Computed values

| formula | system | theory | remark | result |
|---|---|---|---|---|
| neutral He atom interacting with a neutral Si atom in vacuum | lowest electronic state found, relative to the separate atoms | scalar-relativistic LDA | not checked against measurements | pair interaction energy at an interatomic distance of 1.2 Å 3.129 eV; pair interaction energy at an interatomic distance of 1.3 Å 1.954 eV; pair interaction energy at an interatomic distance of 1.4 Å 1.229 eV; pair interaction energy at an interatomic distance of 1.5 Å 0.769 eV; pair interaction energy at an interatomic distance of 1.6 Å 0.471 eV; pair interaction energy at an interatomic distance of 1.8 Å 0.142 eV |
| a-Ta2O5 with an OH site density of 4.7 sites/nm² | HfCl4 adsorbed on a full inhibitor layer of butanethiol (bound by BuSH + OH* → C4H9S* + H2O; 3.1 per nm²), less one molecule per cell,, 1.27 nm² cell, gas at 10 Pa | transition-state theory on optB88-vdW//r²SCAN+rVV10 | not checked against measurements; one patch of a glass that a learned potential made; the slab has a lower form; with estimated vibrations | log10 of the equilibrium fractional coverage by the intact molecule at 250 °C, ignoring reactions 0.0 |